Relaxed structures from a DFT study of the etch step *Al + *NH + HF(g) + HF(g) → *Al-F + *NH-H + HF(g) (HF splitting its H-F bond over Al and NH, with a second HF as the proton's relay) on AlN(10-10), with one OH on each top Al and one H on each top N

They can include metastable forms, forms that only their symmetry keeps from distorting, and reference structures, such as a clean host or a free molecule. Many lattices were held, and may come from another functional. Learned potentials proposed many of the starting structures, and made any amorphous part.

A slab (48 Al, 1 F, 25 H, 48 N and 12 O atoms), relaxed in r2SCAN+rVV10 with the first 66 atoms held:
134
Lattice="10.556 0 0 -4.6852 8.7729 0 0 0 27.5" pbc="T T F"
H 3.759 1.331 6
H 6.495 2.793 6.001
H -1.322 4.256 6
H 1.415 5.717 6.001
H 4.154 7.18 6
H -3.665 8.642 6.001
O 1.744 0.235 6.521
O 4.482 1.697 6.521
O 7.219 3.159 6.521
O -0.599 4.622 6.521
O 2.139 6.083 6.521
O 4.877 7.546 6.521
H 8.129 1.276 7.295
H 0.311 2.738 7.295
H 3.049 4.2 7.295
H 5.787 5.662 7.295
H -2.032 7.125 7.295
H 0.706 8.587 7.295
Al 1.382 0.71 8.15
N 8.305 0.917 8.241
Al 4.12 2.172 8.15
N 0.487 2.38 8.241
Al 6.857 3.634 8.15
N 3.225 3.842 8.241
Al -0.961 5.096 8.15
N 5.963 5.304 8.241
Al 1.777 6.558 8.15
N -1.856 6.766 8.241
Al 4.515 8.021 8.15
N 0.882 8.228 8.241
Al 6.636 0.75 9.088
N 3.014 0.944 9.072
Al -1.182 2.212 9.088
N 5.751 2.406 9.072
Al 1.556 3.675 9.088
N 8.489 3.868 9.072
Al 4.293 5.137 9.088
N 0.671 5.33 9.072
Al -3.525 6.599 9.088
N 3.409 6.792 9.072
Al -0.787 8.061 9.088
N -4.409 8.254 9.072
Al 0 -0.001 10.861
N 6.924 0.212 10.868
Al 2.738 1.462 10.861
N -0.894 1.675 10.868
Al 5.475 2.924 10.861
N 1.844 3.137 10.868
Al -2.343 4.386 10.861
N 4.582 4.599 10.868
Al 0.395 5.848 10.861
N -3.237 6.061 10.868
Al 3.133 7.31 10.861
N -0.499 7.523 10.868
Al 5.278 0.001 11.768
N 1.645 0.212 11.762
Al 8.015 1.463 11.768
N 4.383 1.675 11.762
Al 0.197 2.925 11.768
N 7.121 3.137 11.762
Al 2.935 4.387 11.768
N -0.697 4.599 11.762
Al 5.673 5.849 11.768
N 2.041 6.061 11.762
Al -2.145 7.311 11.768
N 4.778 7.523 11.762
Al 6.844 3.66 13.548
Al -0.975 5.12 13.547
Al 1.756 6.581 13.548
Al 4.504 8.037 13.549
Al 1.372 0.727 13.551
N 8.293 0.938 13.551
Al 4.103 2.198 13.552
N 0.48 2.403 13.555
N 3.216 3.876 13.568
N 5.955 5.332 13.56
N -1.867 6.791 13.554
N 0.861 8.256 13.556
Al 6.638 0.738 14.439
Al -1.167 2.185 14.442
N 8.496 3.854 14.436
N 3.406 6.786 14.439
N -4.402 8.245 14.447
N 3.013 0.951 14.452
N 5.747 2.417 14.456
Al 1.564 3.657 14.455
Al 4.32 5.126 14.475
N 0.667 5.33 14.453
Al -3.498 6.571 14.475
Al -0.789 8.041 14.474
Al 0.001 0.006 16.221
N 6.916 0.22 16.214
Al 2.732 1.461 16.236
N -0.885 1.664 16.228
Al 5.469 2.97 16.232
Al -2.34 4.397 16.208
Al 0.332 5.898 16.223
N -3.211 6.03 16.243
Al 3.099 7.336 16.198
N 1.848 3.13 16.253
N 4.601 4.638 16.293
N -0.537 7.547 16.257
N 1.661 0.198 17.097
Al 8.031 1.423 17.125
N 4.401 1.673 17.09
Al 0.197 2.896 17.147
N 7.151 3.099 17.064
Al 2.92 4.404 17.098
N -0.678 4.554 17.064
N 2.02 6.051 17.061
N 4.741 7.515 17.053
Al 0.597 8.754 17.134
Al 5.758 5.928 17.277
Al -2.211 7.249 17.384
H 1.397 0.554 18.023
H 7.005 3.373 18.037
H -0.86 4.962 17.996
H 1.832 6.448 17.991
H 4.573 7.918 17.984
H 4.232 1.944 18.062
F 6.766 6.853 18.529
O 8.216 0.904 18.781
O 0.301 2.304 18.789
O 3.185 3.985 18.828
O -1.339 6.75 18.824
O 0.981 8.283 18.772
O 5.499 4.876 18.866
H 4.556 4.478 19.03
H -0.502 7.178 19.051
H 8.972 1.289 19.244
H 1.763 8.703 19.16
H 0.948 2.617 19.421
H 2.599 4.377 19.48
H 5.86 5.342 19.631

A slab (48 Al, 1 F, 25 H, 48 N and 12 O atoms), relaxed in r2SCAN+rVV10 with the first 66 atoms held:
134
Lattice="10.556 0 0 -4.6852 8.7729 0 0 0 27.5" pbc="T T F"
H 3.759 1.331 6
H 6.495 2.793 6.001
H -1.322 4.256 6
H 1.415 5.717 6.001
H 4.154 7.18 6
H -3.665 8.642 6.001
O 1.744 0.235 6.521
O 4.482 1.697 6.521
O 7.219 3.159 6.521
O -0.599 4.622 6.521
O 2.139 6.083 6.521
O 4.877 7.546 6.521
H 8.129 1.276 7.295
H 0.311 2.738 7.295
H 3.049 4.2 7.295
H 5.787 5.662 7.295
H -2.032 7.125 7.295
H 0.706 8.587 7.295
Al 1.382 0.71 8.15
N 8.305 0.917 8.241
Al 4.12 2.172 8.15
N 0.487 2.38 8.241
Al 6.857 3.634 8.15
N 3.225 3.842 8.241
Al -0.961 5.096 8.15
N 5.963 5.304 8.241
Al 1.777 6.558 8.15
N -1.856 6.766 8.241
Al 4.515 8.021 8.15
N 0.882 8.228 8.241
Al 6.636 0.75 9.088
N 3.014 0.944 9.072
Al -1.182 2.212 9.088
N 5.751 2.406 9.072
Al 1.556 3.675 9.088
N 8.489 3.868 9.072
Al 4.293 5.137 9.088
N 0.671 5.33 9.072
Al -3.525 6.599 9.088
N 3.409 6.792 9.072
Al -0.787 8.061 9.088
N -4.409 8.254 9.072
Al 0 -0.001 10.861
N 6.924 0.212 10.868
Al 2.738 1.462 10.861
N -0.894 1.675 10.868
Al 5.475 2.924 10.861
N 1.844 3.137 10.868
Al -2.343 4.386 10.861
N 4.582 4.599 10.868
Al 0.395 5.848 10.861
N -3.237 6.061 10.868
Al 3.133 7.31 10.861
N -0.499 7.523 10.868
Al 5.278 0.001 11.768
N 1.645 0.212 11.762
Al 8.015 1.463 11.768
N 4.383 1.675 11.762
Al 0.197 2.925 11.768
N 7.121 3.137 11.762
Al 2.935 4.387 11.768
N -0.697 4.599 11.762
Al 5.673 5.849 11.768
N 2.041 6.061 11.762
Al -2.145 7.311 11.768
N 4.778 7.523 11.762
Al 1.374 0.725 13.55
Al 4.104 2.198 13.55
Al 6.841 3.661 13.547
Al -0.976 5.124 13.548
Al 1.757 6.582 13.549
Al 4.504 8.035 13.55
N 8.292 0.937 13.553
N 0.482 2.403 13.551
N 3.215 3.875 13.561
N 5.953 5.333 13.559
N -1.869 6.793 13.561
N 0.86 8.254 13.559
Al 6.637 0.732 14.438
N 3.014 0.948 14.446
Al -1.164 2.188 14.426
N -2.059 3.855 14.437
N 3.403 6.794 14.443
N -4.404 8.245 14.447
N 5.751 2.41 14.451
Al 1.566 3.663 14.451
Al 4.313 5.128 14.476
N 0.667 5.336 14.456
Al -3.504 6.567 14.486
Al -0.789 8.039 14.486
N 6.927 0.207 16.232
Al 2.733 1.479 16.221
N -0.886 1.658 16.219
Al 5.45 2.995 16.221
N 1.833 3.132 16.237
Al -2.352 4.413 16.204
Al 0.35 5.901 16.229
Al 3.116 7.31 16.216
Al -4.676 8.762 16.221
N 4.582 4.642 16.265
N -3.218 6.038 16.257
N -0.52 7.553 16.279
Al 8.017 1.46 17.036
Al 5.282 0.019 17.144
N 1.666 0.222 17.085
N 4.397 1.684 17.069
Al 0.2 2.908 17.107
N 7.143 3.099 17.054
N -0.682 4.559 17.06
N 2.031 6.043 17.079
N 4.755 7.51 17.074
Al 2.938 4.368 17.154
Al 5.756 5.88 17.35
Al -2.23 7.26 17.402
H 1.425 0.556 18.023
H 4.184 2.046 18.007
H 6.902 3.451 17.99
H -0.874 4.922 18.004
H 1.893 6.364 18.042
H 4.632 7.858 18.027
F 6.825 6.946 18.535
O 8.535 1.131 18.778
O 0.15 2.304 18.788
O 2.95 3.753 18.789
O 5.55 4.811 18.781
O 1.168 8.533 18.801
O -1.305 6.834 18.856
H -0.355 6.972 18.858
H 9.437 1.619 19.049
H 3.749 4.065 19.243
H 0.786 2.664 19.418
H 7.892 0.908 19.464
H 6.02 5.186 19.532
H 0.542 8.641 19.523
